Computed values

## TiN(111) having a complete layer of O at the next N positions with H on one O in three, as against amorphous HfO2 with 6.7 OH/nm², initial uptake of MoO2Cl2 after the inhibitor butylphosphonic acid (100 Pa; a full layer wherever it stays), precursor at 10 Pa
transition-state theory on r2SCAN+rVV10 (no better than guessing on published processes) results
remark: this method missed its lab check on sticking probabilities; first steps on ideal surfaces, not a film's selectivity; one patch of a glass that a learned potential made; the limits are for a further step that takes 1 s or no time; this approach missed its lab check on selectivity; uptake on HfO2 is rough; uptake on oxidised TiN is rough
lower-bound log₁₀ uptake-rate ratio, oxidised TiN/HfO2, at 250 °C: 3.6
lower-bound log₁₀ uptake-rate ratio, oxidised TiN/HfO2, at 400 °C: 2.8
lower-bound log₁₀ uptake-rate ratio, oxidised TiN/HfO2, at 550 °C: 2.3
upper limit of the common logarithm of the ratio of the uptake rate on oxidized TiN to that on HfO2 at 250 °C: 5.0
upper limit of the common logarithm of the ratio of the uptake rate on oxidized TiN to that on HfO2 at 400 °C: 5.0
upper limit of the common logarithm of the ratio of the uptake rate on oxidized TiN to that on HfO2 at 550 °C: 4.8

## CH2C(C)CH2_ads on ruthenium (10-11)
r2SCAN+rVV10//rev-vdW-DF2 results
remark: the same calculation in rev-vdW-DF2 missed its lab check
formation energy referenced to gas-phase CH4 and H2: 2.95 eV

## glassy Al2O3, reaction Al-O + H2 → Al-H + H-O of one molecule with one Al-O bond, at one 1.83 Å bond picked for a low transition state and for a low product, with the attacked Al bonded to 5 O, and the leaving O to 3 Al at angles of 118° and 148° to the bond
r2SCAN on r2SCAN+rVV10 geometries results
remark: not checked against measurements; a learned potential made the glass; other bonds change too; the search is unsure in glasses with a metal; includes a lasting rearrangement of the glass
pre-reaction complex (PRC) formation energy from the free gas molecule and the empty glass host: 0.37 eV

## amorphous InGaZnO4 cooled from the melt at 270 K/ps, Ga atom (bonded to 4 O; 1.91 Å from the defect) at an O vacancy (charge +2; the missing O was bonded to 2 In and 1 Ga; nearest metals Ga at 1.9 Å, In at 2.4 Å, In at 2.6 Å, Ga at 3.5 Å and Ga at 3.5 Å)
LAK on r2SCAN geometries results
remark: such values missed their lab check; a learned potential made the glass
⁷¹Ga C_Q: 35.8 MHz

## CsCl-type IrAl(110) with a flat, clean surface, primitive surface cell
r²SCAN results
outermost interlayer spacing change (+ expansion, − contraction): 1.2 %

## first transition state in the aqueous cleavage of the Si-O bond of Si(C3H7)(OH)2-OSiH3 (a cluster model of a low-k film or a silane's monolayer) by acid hydrolysis with H3O⁺, 3 further explicit waters, etchant at 1 mol/L, associative path; at this point: Si-O forms and 2 H transfers
ωB97M-V/SMD//B3LYP-D4 results
WBI(Si–O_leaving): 0.46
IAO-derived charge of the silicon center: 1.78 e
IAO atomic charge on the departing O atom: -0.87 e
Wiberg bond index of the forming Si–O bond: 0.33

## isolated neutral Ti–Hf atom pair, lowest electronic state found, head-on collision, by centre-of-mass energy
scalar-relativistic Hartree-Fock results
remark: not checked against measurements
closest-approach distance at 300 eV: 0.840 angstrom
closest-approach distance at 1000 eV: 0.615 angstrom
closest-approach distance at 3000 eV: 0.4406 angstrom

## Si(001)/Si4O5N2 interface, Si dangling bond (backed by three Si, a model of the Pb1 centre) near the interface, 1.0 Å into the Si from interface 2, total charge 0, reaction: Si-H → bare Si + H in a nearby bond
HSE06 results
remark: one path at one site in one model; the products have a lower arrangement; this method missed its lab check
activation energy for the reverse reaction, E_a,r: 0.36 eV
reaction energy ΔE_r (E_FS − E_IS): 2.14 eV

## single aluminum atom substituted into the tantalum lattice 2.2 Å beneath the (110) face
RPBE on rescaled rev-vdW-DF2 geometries results
remark: the same calculation in rev-vdW-DF2 missed its lab check on pure metals
ΔE_sub (Al from Al(s), Ta to Ta(s)): -0.08 eV
ΔE_seg (this site minus the equivalent site at 4.6 Å depth): 0.27 eV

## HfN (space group Fm-3m), H trapped at a vacancy of N, H next to 6 Hf
r²SCAN results
Bader charge on H: -0.95 e
QTAIM atomic basin volume of H: 6.5 Å³

## a vacancy of Se beside a vacancy of Se in the same plane in free-standing monolayer GeSe (puckered)
HSE06 results
remark: the same atoms are lower as another defect; not checked against measurements
E_form of the neutral state, Se-rich limit (μ_Se = bulk Se): 3.28 eV
formation energy at q = 0 under germanium-rich conditions: 2.56 eV
formation energy at q = 0 under selenium-rich conditions: 3.28 eV

## ScCl2 adsorbed on Sc/Si-terminated ScSi(010) (axes c < a < b)
optB88-vdW//rev-vdW-DF2 results
remark: the same calculation in rev-vdW-DF2 missed its lab check
ΔE_f (vs. Sc(s), HCl(g), H2(g)): -5.36 eV

## the reaction W(CO)6(g) + 2 SiH4(g) → WSi2(s) + 6 CO(g) + 4 H2(g)
optB88-vdW//rev-vdW-DF2 results
remark: this method missed its lab check, putting depositions too far uphill
ΔE_elec of reaction: 4.03 eV
free energy of reaction, ΔG_r, at 200 °C and a partial pressure of 1 bar for each gas: -0.73 eV
free energy of reaction, ΔG_r, at 300 °C and a partial pressure of 1 bar for each gas: -1.63 eV
free energy of reaction, ΔG_r, at 400 °C and a partial pressure of 1 bar for each gas: -2.52 eV

## amorphous In-Ga-Zn oxide (In:Ga:Zn = 1:3:2), O atom (neighbours Ga at 1.83 Å (which has 3 O), Ga at 1.86 Å (4 O), Zn at 1.94 Å (4 O); 3.04 Å from the defect) at an O vacancy (charge +1; the missing O was bonded to 3 Ga; nearest metals Ga at 1.9 Å, Ga at 1.9 Å, Ga at 2.1 Å, Ga at 3.5 Å and Ga at 3.6 Å)
r²SCAN results
remark: not checked against measurements; a learned potential made the glass; this form is never the stable one in HSE06
¹⁷O isotropic hfcc: -58.7 MHz
oxygen-17 principal hyperfine parameter A of smallest magnitude: -47.9 MHz
intermediate-magnitude principal component of the oxygen-17 hyperfine interaction: -48.7 MHz
¹⁷O hyperfine principal value (largest in magnitude): -79.4 MHz

## Zr(NMe2)4 adsorbed on β-Si3N4(0001) with 6.0 NH2 and 6.0 NH per nm², coverage 0.67 per nm², intact
ωB97M-V//r2SCAN+rVV10 results
remark: not checked against measurements
binding energy to the surface (negative if bound): -0.98 eV

## aqueous cleavage of the Sn-O bond of Sn(OH)3-OGa(OH)2(H2O) (a cluster model of an oxide of In, Ga, Zn or Sn, such as IGZO or ITO) by H3PO4, 3 further explicit waters, etchant at 1 mol/L, a path on which the metal first binds the new group
ωB97M-V/C-PCM//B3LYP-D4 results
remark: this method missed its lab check; includes the metal's uptake of water; the metal may hold too few waters; forms with a further bridge, which can be much lower, were left out
Gibbs energy ΔG at 25 °C of the third intermediate referenced to the separated reactants (uncleaved bond, new ligand other than water at the metal centre): -91.5 kJ/mol
ΔG_PC relative to isolated reactants (T = 25 °C): -14.9 kJ/mol

## gas-phase abstraction from AlF3 by SiH3 to form AlF2 and SiH3F
transition-state theory with Eckart tunneling on ωB97M-V//ωB97X-D3(BJ) results
log10 of the reaction efficiency k/k_coll at 100 °C in the high-pressure limit: -5.8
log10 of the reaction efficiency k/k_coll at 200 °C in the high-pressure limit: -5.3
log10 of the reaction efficiency k/k_coll at 300 °C in the high-pressure limit: -5.0
log10 of the reaction efficiency k/k_coll at 400 °C in the high-pressure limit: -4.7

## non-crystalline In–Ga–Zn oxide with [In]:[Ga]:[Zn] = 2:1:2, O atom (neighbours Ga at 1.81 Å (which has 4 O), In at 2.01 Å (4 O), Zn at 2.02 Å (4 O); 1.88 Å from the defect) at an O vacancy (charge +2; the missing O was bonded to 2 In, 1 Ga and 1 Zn; nearest metals Ga at 2.1 Å, Zn at 2.4 Å, In at 2.4 Å, In at 2.6 Å and Ga at 3.2 Å)
LAK ΔSCF on r2SCAN geometries results
remark: not checked against measurements; a learned potential made the glass; without the cell's charged background, about 0.2 eV higher per unit of positive charge
O 1s XPS binding energy shift vs. the mean over O atoms in the defect-free film: 0.90 eV

## Si(100)-(2×1) with two F atoms per dimer, one at each end, C atom (in C7H5CoO2; bonded to O and Co, and to Si of the surface) of reacted CoCp(CO)2 (inserted into a surface Si-Si bond), coverage 0.85 per nm²
r2SCAN on r2SCAN+rVV10 geometries results
remark: other products may be lower
Bader atomic charge q(C) in the electronic ground state: -0.33 e
net Bader charge of the core-ionized carbon atom, core-hole charge included: -0.71 e
ΔN_Bader of the adsorbate (core-hole state minus ground state, overestimates charge transfer): 0.36

## OH-terminated amorphous HfO2 (6.7 OH nm⁻²), dicarbonyl(cyclopentadienyl)(ethyl)ruthenium adsorbed, 1.19 nm² cell
r2SCAN+rVV10 results
remark: one patch of a glass that a learned potential made
d(O_ads–H_surf), shortest: 2.13 angstrom
total Bader charge of the adsorbed molecule: -0.02 e

## the aqueous cleavage of the Si-O bond of Si(OH)2F-OSiH3 (a cluster model of SiO2) by acid hydrolysis with H3O⁺, 1 further explicit water, etchant at 1 mol/L, associative path
ωB97M-V/C-PCM//B3LYP-D4 results
remark: this method missed its lab check; a structure keeps a stray imaginary mode; with so few waters the separated reactants lie too high, so the etchant seems too reactive
relative Gibbs energy of TS2 (Si-O cleavage and H transfer, 25 °C, separated reactants = 0): 78.1 kJ/mol

## antipolar orthorhombic (Pbca) HfO2 with Mn on 3.12% of the cation sites and compensating vacancies on 1.56% of the O sites, stress-free, one quasi-random Hf31MnO63 cell
LDA results
remark: not checked against measurements
energy difference from the polar Pca2_1 phase, E − E(Pca2_1): -15.0 meV per formula unit

## isolated slab with 6 metal-atom layers built from bulk P21/c ZrO2 in the (111) orientation, bare
r2SCAN+rVV10 results
remark: not checked against measurements; the k-mesh can miss a band edge
ionisation energy (mean of both faces): 7.12 eV
χ (mean of both faces): 2.96 eV
computed energy gap (counting any surface states): 4.16 eV

## C15 ScAl2 (space group Fd-3m)
r2SCAN + Boltzmann transport with electron-phonon scattering results
remark: this method missed its lab check on Hall coefficients for a constant mean free path
ordinary Hall coefficient R_0 in the weak-field limit at 295 K (negative for electron-like carriers): 2.65 ×10⁻¹⁰ m³/C
295 K carrier Hall mobility (phonon scattering only): 17 cm² V⁻¹ s⁻¹